DFT results

AuCo2Zr2 (#127) | DFT-r2SCAN | shear modulus: 66.3 GPa | Young's modulus: 173 GPa | Poisson ratio: 0.30 | density: 10.1 g/cm³ | hydrostatic bulk modulus: 147 GPa | universal anisotropy index: 0.11
Cu2EuF2S2Sr (#99) | DFT-r2SCAN | field gradient Vzz (F): 1.66 ×10²¹ V/m² | field gradient's asymmetry (F): 0.53